SrI2 (space group R-3m), sheet, 3 layers by LDA -> mean electron mass 0.53 m_e
Ca2CdSbBi (space group Cmc21, orthorhombic), (1 0 0) slab, 7.0 Å film by PBEsol -> mean distance to the nearest neighbour 2.968 Å, distance between the film's outermost nuclei 5.506 Å, shortest distance between two atoms 2.772 Å
TaNb3Co8Ga4 (space group Pm-3m, cubic) by BEEF-vdW (remark: doubtful: it includes the strain energy of another functional's geometry) -> energy of mixing from TaCo2Ga and NbCo2Ga in the Fm-3m structure -0.548 meV/atom
Ni2Cu (space group C2/c, monoclinic), (0 0 1) slab, 4.0 Å film by r²SCAN+rVV10 -> calculated band gap 0.00 eV
MgCuAs (space group P63mc, hexagonal) by BEEF-vdW (remark: doubtful: it includes the strain energy of another functional's geometry) -> energy of formation -0.29 eV/atom
CaSc4Zn5 (space group P4/mmm), (101) surface, 6.6 Å film by HISS -> work function 3.49 eV
RhCu5 (space group R32, rhombohedral), (10-10) slab, 5.1 Å film by HSE06 (remark: doubtful: it includes the strain energy of another functional's geometry) -> surface energy 1.67 J/m2
PdGa (space group P213), (001) surface, 9.8 Å film by PET-OMat-S (machine-learned potential) -> surface energy 1.04 J/m2